r2SCAN meta-GGA predicts that NaPrSe2 (R-3m) has an enthalpy of formation of -1.98 eV per atom.
DFT (PBEsol) gives NaAsS2 (R-3m) (remark: doubtful) a static εr of 123.1.
RPA@r2SCAN gives Co3La2Ge (R-3m) an enthalpy of formation of -0.09 eV per atom.
r2SCAN meta-GGA gives CuCdLa2 (P4/mmm) (in the unit cell of La2AgCu) an electronic density of states near the Fermi level (within about 0.2 eV) of 0.861 states/eV per atom, a mean carrier speed at the Fermi energy of 3.856 10⁵ m/s, an isotropically averaged Drude plasma energy of 4.227 eV, a Drude plasma frequency for light polarized in the basal plane of 4.207 eV, a Drude plasma energy ħω_p along the c axis of 4.266 eV and a directionally averaged resistivity–mean free path product of 14.05 10⁻¹⁶ Ω m².
DFT-LDA gives Li2SnO3 (Cmmm) (+1.2% uniaxial strain along [100]) (remark: without LO-TO splitting) a highest phonon wavenumber at q = 0 (without LO–TO splitting) of 630 cm^-1.
DFT (PBEsol) gives YLu3Zr2P6 (Amm2) a V/N of 19.5 Å³/atom.
r2SCAN meta-GGA predicts that AuAgLaMg (R3m) has a ρ of 8.211 g/cc, a mean nearest-neighbor separation of 2.906 Å, a unit cell dimension a of 4.785 Å, a c of 14.32 Å and a mean bond length between the Ag site and its 10 nearest neighbours of 3.075 Å.
PET-OMat-S (machine-learned potential) gives GaHg2Y3 (P4/mmm) a bulk modulus K of 63 GPa.